First-principles data

V5Al2C3 (R-3m) by a calculation of the electrons' pair interaction (RPA screening on LDA's bands, with Morel-Anderson retardation) → Coulomb repulsion μ* for phonons of 25 meV 0.11